| Formula | System | Method | Remark | Hf 4f7/2 core-level binding energy (CLBE, from the surface's pre-adsorption vacuum level, aligned to one measured peak) [eV] |
|---|---|---|---|---|
| hydroxylated (1̄11) face of monoclinic-phase HfO₂ bearing 2.3 terminal and 2.3 bridging OH groups per square nanometer | Hf atom (bonded to 4 N, and to O of the surface) of intact adsorbed Hf(NEt2)4, areal coverage of 0.57 per square nanometer | r²SCAN ΔSCF on r²SCAN+rVV10 geometries | its lab check passed, but had no case like this; its calibration, in a metal, may not carry over; at best metastable, as a reacted form is lower; less sure for a transition metal in a compound | 19.90 |